{"compound": "rhombohedral Ba4PdO6", "space_group": "R-3c", "method": "DFT-HSE06", "calculated band-gap energy [eV]": 2.90}
{"compound": "rhombohedral samarium oxyfluoride", "method": "G0W0 from r2SCAN", "remark": "4f levels left out", "smallest vertical quasi-particle gap at the G₀W₀ level with an r²SCAN reference [eV]": 7.20, "G₀W₀/r²SCAN gap difference E_g(direct) − E_g(fundamental) [eV]": 0.00}
{"compound": "orthorhombic Sr2PdO3", "space_group": "Immm", "system": "neutral oxygen-site vacancy, O-rich conditions", "method": "DFT-r2SCAN", "E_form [eV]": 3.11}
{"compound": "orthorhombic La4Ga6O15", "space_group": "Ima2", "system": "neutral oxygen-site vacancy, O-rich conditions", "method": "DFT-HSE06", "E_form [eV]": 4.74}
{"compound": "HfMoZn4", "space_group": "F-43m", "system": "(100) surface", "method": "DFT-r2SCAN", "E_vac − E_F [eV]": 4.28}
{"compound": "monoclinic TiSi2O6", "space_group": "C2", "method": "r2SCAN+rVV10", "calculated band-gap energy [eV]": 4.89}
{"compound": "CaRu2B2", "space_group": "I4/mmm", "method": "DFT-PBEsol", "density [g/cc]": 5.78, "decomposition energy (negative if stable) [meV per atom]": 29, "DOS(E_F) [per eV per atom]": 0.45}
{"compound": "tetragonal Hf2Pt3", "space_group": "I4/mmm", "method": "r2SCAN+rVV10", "bulk modulus B_0 [GPa]": 209}
{"compound": "hexagonal BaBe3O4", "space_group": "P-62c", "system": "neutral oxygen-site vacancy, O-rich conditions", "method": "DFT-r2SCAN", "E_form [eV]": 7.19}
{"compound": "tetragonal Ba2NbO4", "space_group": "I4/mmm", "method": "DFT-r2SCAN", "formation enthalpy [eV/atom]": -3.02}
{"compound": "rhombohedral Mn6Co6Ga3Ge", "space_group": "R-3m", "method": "DFT-r2SCAN", "bulk modulus B_0 [GPa]": 146}
{"compound": "La2Zn5Al", "space_group": "Cmcm", "system": "(010) surface", "method": "r2SCAN+rVV10", "E_vac − E_F [eV]": 2.98}